Computed values

* monoclinic zirconia, niobium-oxygen pair (Nb(Zr)–O(i)), charge 0, spin 1/2, about C1 symmetry, nucleus: Zr with 7 O at 2.06 to 2.30 Å, 3.13 Å from the atom with the most spin: r²SCAN on HSE06 geometries (remark: this charge is never the stable one; the isotropic part is numerically unsure by about 3 MHz; the isotropic part lacks core polarization; in a test radical the isotropic part was over 25% off the all-electron value) isotropic ⁹¹Zr hyperfine coupling a 6.09 MHz
* ordered Hf0.5Zr0.5O2 (space group #7), tungsten-vacancy pair (W(Hf)–V(O)), polar orthorhombic phase, Hf and Zr in alternate (001) planes, charge -1, spin 1/2, on the O site with 1 Hf and 2 Zr at a mean 2.11 Å, about C1 symmetry, nucleus: Zr with 7 O at 2.03 to 2.32 Å, 3.44 Å from the atom with the most spin: r²SCAN on HSE06 geometries (remark: hardly checked against measurements for such a metal; this charge is never the stable one; the ground state is unsure; the isotropic part is numerically unsure by about 3 MHz; the isotropic part lacks core polarization; in a test radical the isotropic part was over 25% off the all-electron value) isotropic ⁹¹Zr hyperfine coupling a -6.58 MHz